rhombohedral CdCN2 (No. 166) ([11-20], [1-100] shear strain component = +1.2%) was studied in PBEsol, where its static dielectric constant equals 12. tetragonal MgRu2Al3 (No. 123) was studied in PBEsol (remark: without LO-TO splitting), where its highest zone-center phonon equals 419 cm⁻¹.